[PBEsol] SnGeTe2 [Cm], under biaxial strain of +0.75% in the (001) plane: longest distance from Te to its first shell of neighbours = 3.248 Å
[PBEsol] HfSSe, atomically thin sheet, both in-plane lattice constants changed by -1%: ionization potential = 5.6 eV
[HSE06@PBE] In4Ga2P5As [Pm], -1% biaxial strain in the (100) plane: computed band gap = 1.0 eV
[PBEsol] ZrTa [Cmmm]: volume = 19 Å³/atom
[HSE06] InP (indium monophosphide), under biaxial strain of +2.4% in the (110) plane: computed smallest direct gap = 0.709 eV [experiment: unstrained InP (sphalerite, F-43m): band gap 1.35 eV (at Γ)]
[rSCAN] RhCo2 [C2/m]: magnetic moment = 1.6 μB/atom
[PBE+D3(BJ)] AgO2 [Cmcm]: density of states within about 0.2 eV of the Fermi level = 0.713 states/eV per atom
[PBE] LaPd2Ge2 [I4/mmm], at 4 GPa: change in volume = -3.501 %
[PBEsol] TiNbMo2 [P2/m] (remark: without LO-TO splitting): highest zone-center phonon = 277 cm-1
[PBEsol] CdAl11 [Amm2]: density of states within about 0.4 eV of the Fermi level = 0.383 states/eV per atom
[PET-OMat-S+D3(BJ) (machine-learned potential)] InGa3Te4 [P3m1]: volume = 31 Å³/atom
[r²SCAN] NbSi2C3 [P3m1], under biaxial strain of -2.4% in the (11-20) plane: lattice constant a = 3.121 Å, lattice constant c = 15.72 Å, density = 4.551 g/cm³, mean distance to the nearest neighbour = 1.899 Å, shortest distance from C to its first shell of neighbours = 1.856 Å, longest distance from C to its first shell of neighbours = 2.124 Å
[GW (G₀W₀@PBE)] HfTiZr2O8 [I-42m], under biaxial strain of +2.25% in the (001) plane: computed band gap = 5.2 eV
[LDA] ZrCl (zirconium(I) chloride), atomically thin sheet, both in-plane lattice constants changed by -0.8%: computed band gap = 0.0 eV
[WC] CoPdNiSi6 [Imm2]: density of states within about 0.2 eV of the Fermi level = 0.172 states/eV per atom
[LDA] Al3Sn [P6_3/mmc]: density of states within about 0.2 eV of the Fermi level = 0.507 states/eV per atom